First-principles data

1. m-ZrO2, Al atom occupying a Zr lattice site complexed with a Cl atom occupying an O lattice site, charge -1, spin 1/2, on the O site with 3 Zr at a mean 2.09 Å, about C1 symmetry, nucleus: Zr with 6 O at 2.11 to 2.29 Å and 1 Cl at 2.52 Å, with the most spin: DD-PBE0 on HSE06 geometries (remark: hardly checked against measurements for such a metal; the orbital term is left out, and may be large; the isotropic part lacks core polarization) ⁹¹Zr anisotropic hyperfine coupling constant b (A∥ = a + 2b) -10.9 MHz